Simulation summary

FePtSb6 (C2/m), Co replacing Pt, 1 in 4
functional: MS1
net spin moment of the cell: 0.964 μB
largest spin moment on one atom: 1.128 μB

Ba3Ga2Si4 (C2/m), Sn replacing Ga, 1 in 6
functional: PBEsol
substitution energy: 0.4 eV